DFT results

Substitutional Mg on the Al site in rhombohedral lanthanum aluminum oxide (in its lowest form at each charge) was studied in HSE06 (remark: rough, as the host's stress is far from linear; not checked against measurements), where its change in formation energy at a hydrostatic volume change of -1.5% (charge -1, Fermi level at the valence band top) equals 137 meV, its change in formation energy at a hydrostatic volume change of +1.5% (charge -1, Fermi level at the valence band top) equals -137 meV, its change in formation energy at +2% biaxial strain in the (001) plane (charge -1, Fermi level at the valence band top) equals -400 meV, its change in formation energy at -1% strain under uniaxial stress along [100] in the most favourable orientation (charge -1, Fermi level at the valence band top) equals -48 meV and its change in formation energy at +1% strain under uniaxial stress along [100] in the most favourable orientation (charge -1, Fermi level at the valence band top) equals -70 meV.
the gas-phase YCl3···Si2H6 adduct formed prior to ligand exchange to YHCl2 and SiH3SiH2Cl (singlet) was studied in PW6B95-D3(BJ)//ωB97X-D3(BJ) (remark: not checked against measurements), where its enthalpy at 298 K relative to the separated reactants equals -51.5 kJ/mol.
Within r²SCAN+rVV10, Nd-doped anatase TiO2 with 2 Nd substituting for Ti and 1 oxygen vacancy per 8 formula units (lowest arrangement found, stress-free) (remark: this method missed its lab check; the rutile cell is partly reconstructed; the anatase cell is probably only metastable; the anatase cell is partly reconstructed; these methods wrongly put other TiO2 phases below rutile) is found to have an energy relative to the rutile phase of -129.1 meV per formula unit.
Within PBEsol, the close-packed A-step edge (square microfacet) on the (111) face of CoSi2 (cobalt disilicide) (fluorite structure, unreconstructed, terrace ending in a whole Si-Co-Si layer, one layer high, from the vicinal (223) surface with terraces 15.2 Å wide, lowest-energy edge termination in PBEsol at midway chemical potentials, whose least coordinated atom is Si with 5 neighbours, with 1 more Si atom per period than the crystal and its terraces would have, for the Si atom with 8 neighbours within 2.76 Å) is found to have an outward displacement from the bulk site (normal to the vicinal surface) of 0.04 Å and a mean change in its bond lengths from the bulk of 0.1 %.
Within B2GP-PLYP-D3(BJ)//ωB97X-D3(BJ), gaseous WCl(NH2)⁺ (quartet, cation of: amidochlorotungsten) (remark: the doublet is spin-contaminated, so the true gap may differ much) is found to have an electronic energy of the doublet relative to the quartet of 0.54 eV.
Within ωB97X-D3(BJ), gaseous Mo(OSiH2OSiH2OH)(N(CH3)2)3 is found to have a dipole moment of 4.57 D.
Within a mean-field microkinetic model on optB88-vdW//rev-vdW-DF2 (worse than guessing on published processes), the thermal ALD cycle Ni(CO)4 → purge → AlCl3 → purge → H2 → purge for NiAl on the Al/Ni-terminated (110) surface of NiAl (doses: 10 Pa for 2 s then 100 Pa for 10 s then 100 Pa for 10 s, with 5 s purges) (remark: this model missed its lab check; growth from the precursor alone may be false; the model has no sink for the precursor's carbon, so any that stays limits growth; unlimited, CVD-like growth from an endless supply of gas, off the film's composition, with solid C favoured) is found to have a net Al growth per cycle (100 °C) of 0.00 atoms/nm², a net Ni growth per cycle (100 °C) of 5.0 atoms/nm², a net Al growth per cycle (200 °C) of 0.034 atoms/nm² and a net Ni growth per cycle (200 °C) of 770 atoms/nm².
the fragmentation Ta(NH3)Br(a) → TaBr(a) + NH3(a) on (10-11)-oriented ε-TaN with nitrogen termination was studied in harmonic transition-state theory on r²SCAN+rVV10//rev-vdW-DF2 (remark: the same calculation in rev-vdW-DF2 missed its lab check on barriers; the barrier may be too low, as DFT didn't follow the whole path; the saddle is mainly another motion than the bond's breaking), where its log10 of the forward rate constant in s⁻¹ (200 °C) equals 8.9, its log10 of the forward rate constant in s⁻¹ (300 °C) equals 9.5, its log10 of the forward rate constant in s⁻¹ (400 °C) equals 9.9 and its log10 of the backward rate constant in s⁻¹ (300 °C, per site at unit coverages) equals 6.3.
Within DLPNO-CCSD(T)/CBS//B3LYP-D4 plus ωB97M-V/SMD solvation, the aqueous cleavage of the Si-Si bond of SiH(OH)-SiH2 in the ring SiH(OH)(SiH2)3 (a cluster model of amorphous silicon) by OH⁻ (3 further explicit waters, etchant at 1 mol/L, associative path) (remark: this method missed its lab check) is found to have a Gibbs energy barrier at 25 °C (largest rise from the reactants or any minimum reached first) of 57.7 kJ/mol and a log10 of the Eyring rate per bond in s⁻¹ (25 °C, 1 mol/L of etchant) of 2.7.
Within ωB97M-V//ωB97X-D3(BJ), the gas-phase dissociation GeH3(OiPr)⁻ → GeH2(OiPr) + H⁻ (remark: not checked against measurements; the ion is at best metastable) is found to have a dissociation energy at 0 K of 2.06 eV.
vacancy-containing BaTiO3 perovskite (1 Ti-site and 2 O-site vacancies in 8 formula units) (lowest arrangement found, stress-free) was studied in r²SCAN+rVV10 (remark: not checked against measurements), where its energy relative to 0.875 perovskite BaTiO3 + 0.125 rock-salt BaO equals 282.5 meV per formula unit.
*CH3NCH2 → *CH2NCH2 + *H on the Al/Co-terminated CoAl(110) facet was studied in harmonic transition-state theory on rev-vdW-DF2 (remark: this method missed its lab check on barriers), where its log10 of the forward rate constant in s⁻¹ (200 °C) equals 5.9, its log10 of the forward rate constant in s⁻¹ (300 °C) equals 7.2, its log10 of the forward rate constant in s⁻¹ (400 °C) equals 8.1, its log10 of the backward rate constant in s⁻¹ (300 °C, per site at unit coverages) equals 5.7 and its log10 of the reaction probability per collision from the gas (300 °C) equals 0.0.
A hydroxyl's O at interstitial H (charge +1) in In-Ga-Zn oxide (amorphous, 2:2:1 metal atomic ratio) was studied in r²SCAN with half a core hole (remark: such values missed their lab check; a learned potential made the glass; some sites include a lasting rearrangement of the glass), where its shift of the centroid of the O K-edge absorption (relative to the same atom without the defect, mean over 16 sites) equals 1.33 eV, its shift of the centroid of the O K-edge absorption (relative to the same atom without the defect, lowest of 16 sites) equals 1.04 eV, its shift of the centroid of the O K-edge absorption (relative to the same atom without the defect, highest of 16 sites) equals 1.75 eV, its scatter (1σ) of the shift of the centroid of the O K-edge absorption (over 16 sites) equals 0.19 eV, its shift of the centroid of the O K-edge absorption (relative to the same atom without the defect, mean over the 3 sites where it's bonded to 1 Ga and 1 Zn) equals 1.18 eV and its shift of the centroid of the O K-edge absorption (relative to the same atom without the defect, mean over the 3 sites where it's bonded to 1 In and 1 Ga) equals 1.49 eV.
Within r²SCAN+rVV10, a top Ni atom (originally bonded to 5 Cl) carrying 2 CH3CN on NiCl2(10-14) facet (1.44 nm² cell) is found to have a Bader charge of the Ni atom of 1.25 e, a total Bader charge of the ligands of 0.14 e, an outward displacement of the Ni atom of 1.00 Å, a length of the Ni atom's shortest bond to the surface of 2.22 Å and a number of the Ni atom's remaining bonds to the surface of 2.
Within ωB97X-D3(BJ), the transition state of the gas-phase ligand exchange Cu(Me-amd) + AlCl3 → CuCl + Al(Me-amd)Cl2 (singlet path, step 2 of 2; Me-amd: N,N'-dimethylacetamidinate) is found to have a magnitude of the imaginary frequency of 122 cm-1, a Cu-Al distance (additional bond between the two reactants) of 2.47 Å, a Cu-Al Mayer bond order (additional bond between the two reactants) of 0.14, a Cu-Cl distance (additional bond between the two reactants) of 2.46 Å, a Cu-Cl Mayer bond order (additional bond between the two reactants) of 0.33 and a total Hirshfeld charge on the first reactant's atoms of 0.36 e.
A surface Mo atom (bonded to O and 10 Mo, and to N of the adsorbate; 1.0 Å below the adsorbate-free surface's top heavy atom) beside intact adsorbed BuNH2 on Mo(110)-(2×1)-O (θ = 1/2, 3-fold hollow sites) (coverage 0.89 per nm²) was studied in r²SCAN+rVV10, where its bond length Mo-O equals 2.11 Å, its shortest bond length Mo-Mo equals 2.60 Å, its longest bond length Mo-Mo equals 3.28 Å and its bond length Mo-N (to the adsorbate) equals 2.34 Å.